DFT results

With anisotropic Eliashberg theory in r²SCAN, we obtain for rhombohedral C1 N3 Ti4 in R-3m a r2SCAN superconducting critical temperature from the anisotropic Eliashberg equations with any spin–orbit coupling (SOC) correction applied of 6.4 K.
With anisotropic Eliashberg theory in r²SCAN, we obtain for tetragonal Nb1 Pd7 in I4/mmm a r2SCAN superconducting critical temperature from the anisotropic Eliashberg equations with any spin–orbit coupling (SOC) correction applied of 0.0 K.
With anisotropic Eliashberg theory in r²SCAN, we obtain for Zr₃InC₂ MAX phase a r2SCAN superconducting critical temperature from the anisotropic Eliashberg equations with any spin–orbit coupling (SOC) correction applied of 0.0 K.
Calculations on monoclinic La5 Ru2 in C2/c with anisotropic Eliashberg theory in r²SCAN yield a r2SCAN superconducting critical temperature from the anisotropic Eliashberg equations with any spin–orbit coupling (SOC) correction applied of 3.7 K.
Calculations on tetragonal Mg1 N5 Zr4 in I4/m with anisotropic Eliashberg theory in r²SCAN yield a r2SCAN superconducting critical temperature from the anisotropic Eliashberg equations with any spin–orbit coupling (SOC) correction applied of 2.9 K.
Calculations on rock-salt InP in Fm-3m with anisotropic Eliashberg theory in r²SCAN yield a r2SCAN superconducting critical temperature from the anisotropic Eliashberg equations with any spin–orbit coupling (SOC) correction applied of 14.0 K.
With anisotropic Eliashberg theory in r²SCAN, we obtain for hexagonal In3 Ni2 Sc3 in P-62m a r2SCAN superconducting critical temperature from the anisotropic Eliashberg equations with any spin–orbit coupling (SOC) correction applied of 0.5 K.
With anisotropic Eliashberg theory in r²SCAN, we obtain for rhombohedral Cu1 Ga3 Li4 in R3m (spin-orbit: if heavy) a r2SCAN superconducting critical temperature from the anisotropic Eliashberg equations with any spin–orbit coupling (SOC) correction applied of 0.2 K.
With anisotropic Eliashberg theory in r²SCAN, we obtain for orthorhombic C1 Y3 in Immm a r2SCAN superconducting critical temperature from the anisotropic Eliashberg equations with any spin–orbit coupling (SOC) correction applied of 4.9 K.
Calculations on Pd6Ag2P in Fm-3m with anisotropic Eliashberg theory in r²SCAN yield a r2SCAN superconducting critical temperature from the anisotropic Eliashberg equations with any spin–orbit coupling (SOC) correction applied of 0.0 K.
Calculations on orthorhombic La3 Pd4 Zn4 in Immm with anisotropic Eliashberg theory in r²SCAN yield a r2SCAN superconducting critical temperature from the anisotropic Eliashberg equations with any spin–orbit coupling (SOC) correction applied of 0.6 K.
Calculations on Mg6RhAg5 in Immm with anisotropic Eliashberg theory in r²SCAN yield a r2SCAN superconducting critical temperature from the anisotropic Eliashberg equations with any spin–orbit coupling (SOC) correction applied of 0.0 K.
With anisotropic Eliashberg theory in r²SCAN, we obtain for orthorhombic Ba1 In2 Mg5 in Immm (spin-orbit: if heavy) a r2SCAN superconducting critical temperature from the anisotropic Eliashberg equations with any spin–orbit coupling (SOC) correction applied of 0.0 K.
Calculations on C54 TiSi₂ in Fddd (spin-orbit: if heavy) with anisotropic Eliashberg theory in r²SCAN yield a r2SCAN superconducting critical temperature from the anisotropic Eliashberg equations with any spin–orbit coupling (SOC) correction applied of 0.0 K.
Calculations on CaF2-type NiSi₂ with anisotropic Eliashberg theory in r²SCAN yield a r2SCAN superconducting critical temperature from the anisotropic Eliashberg equations with any spin–orbit coupling (SOC) correction applied of 0.0 K.
Calculations on hexagonal Ga3 Tb1 in P6₃/mmc with anisotropic Eliashberg theory in r²SCAN yield a r2SCAN superconducting critical temperature from the anisotropic Eliashberg equations with any spin–orbit coupling (SOC) correction applied of 0.0 K.
Calculations on Ti3Al in P63/mmc with anisotropic Eliashberg theory in r²SCAN yield a r2SCAN superconducting critical temperature from the anisotropic Eliashberg equations with any spin–orbit coupling (SOC) correction applied of 0.0 K.
Calculations on cubic Mo7 Nb9 in Pm-3m with anisotropic Eliashberg theory in r²SCAN yield a r2SCAN superconducting critical temperature from the anisotropic Eliashberg equations with any spin–orbit coupling (SOC) correction applied of 0.0 K.
Calculations on hexagonal Ge1 N3 Ti4 in P6₃/mmc with anisotropic Eliashberg theory in r²SCAN yield a r2SCAN superconducting critical temperature from the anisotropic Eliashberg equations with any spin–orbit coupling (SOC) correction applied of 3.9 K.
Calculations on orthorhombic Ga3 La1 Sr1 in Cmcm (spin-orbit: if heavy) with anisotropic Eliashberg theory in r²SCAN yield a r2SCAN superconducting critical temperature from the anisotropic Eliashberg equations with any spin–orbit coupling (SOC) correction applied of 2.5 K.
Calculations on cubic Al1 Cu2 Ti1 in Fm-3m with anisotropic Eliashberg theory in r²SCAN yield a r2SCAN superconducting critical temperature from the anisotropic Eliashberg equations with any spin–orbit coupling (SOC) correction applied of 0.0 K.
With anisotropic Eliashberg theory in r²SCAN, we obtain for tetragonal Ga1 S4 Sc8 in I4/m a r2SCAN superconducting critical temperature from the anisotropic Eliashberg equations with any spin–orbit coupling (SOC) correction applied of 0.0 K.
With anisotropic Eliashberg theory in r²SCAN, we obtain for orthorhombic Ba1 Ge1 Ni1 in Pnma a r2SCAN superconducting critical temperature from the anisotropic Eliashberg equations with any spin–orbit coupling (SOC) correction applied of 1.6 K.
Calculations on TiP-type ZrP with anisotropic Eliashberg theory in r²SCAN yield a r2SCAN superconducting critical temperature from the anisotropic Eliashberg equations with any spin–orbit coupling (SOC) correction applied of 0.0 K.